{"formula": "Ru(0001) with a (2×2) overlayer of 0.25 ML O in hcp hollow sites", "case": "reaction HfCl4 → HfCl3* + Cl* at a full inhibitor layer of aniline (bound by aniline → C6H6N* + ½ H2; 4.0 per nm²), 1.76 nm² cell, gas at 10 Pa", "xc": "transition-state theory on rev-vdW-DF2//r2SCAN+rVV10", "remark": "not checked against measurements; an inhibitor lifts off the surface, over an unknown barrier; from a constrained structure, not a true saddle; includes a rearrangement of the surface; the inhibitors move aside, over an unknown barrier; the top may be a constrained point on the way into the layer; with estimated vibrations", "Arrhenius activation energy for reaction from the adsorbed state (250 °C) [eV]": 0.98, "log10 of the first-order rate constant for reaction of the adsorbed species, in s⁻¹, at 250 °C": 3.3, "log10 of the forward rate per site in s⁻¹ at 250 °C, ignoring the reverse reaction": -7.1}